DFT results

Crystal & Theory & Remark & Result \\
\hline
beryllium(0001)/cuprous oxide (111) interface & r2SCAN+rVV10 with HSE06 band edges & - & n-type Schottky barrier height 0.76 eV \\
monolayer ZrS2 on Zn(0001) & r2SCAN+rVV10 with HSE06 band edges & this method failed a lab check: a barrier's change between two contacts, against spectra & n-type Schottky barrier height 0.317 eV; p-type Schottky barrier height 1.669 eV \\
Sb3W on amorphous ZrO2 & r2SCAN & a learned potential made the glass & vacuum WF of the gate electrode with the dielectric removed 4.454 eV; unrelaxed interfacial separation energy per unit area 0.301 J/m^2 \\
Zr$_{5}$Si$_{3}$ contact on silicon(111), with segregated Au & r2SCAN with HSE06 band edges & this method failed its lab check & n-type Schottky barrier height 0.37 eV; p-type Schottky barrier height 0.75 eV \\